Calculations on the step running along the [001] direction on the (110) facet of molybdenum disilicide (C11b structure, unreconstructed, monolayer-high step) with RPBE on rescaled PBEsol geometries (remark: not checked against measurements; fitted to a few narrow terraces) yield an inverse-square step repulsion constant A (A/w² contribution to the step energy per length at separation w) of 627 meV Å.
Calculations on the step along [1-10] on the (110) surface of Rh in Fm-3m (unreconstructed, one layer high) with PBEsol (remark: not checked against measurements; not converged with the slab's thickness or the k-mesh; not resolved from the numerical error) yield an inverse-square step repulsion constant A (A/w² contribution to the step energy per length at separation w) of 87 meV Å.
With r²SCAN+rVV10 on rescaled PBEsol geometries, we obtain for the close-packed ledges of alternating A and B character on the (0001) surface plane of cobalt in P63/mmc, hexagonal (no reconstruction, monolayer-high) (remark: not checked against measurements; fitted to a few narrow terraces) an inverse-square step repulsion constant A (A/w² contribution to the step energy per length at separation w) of -190 meV Å.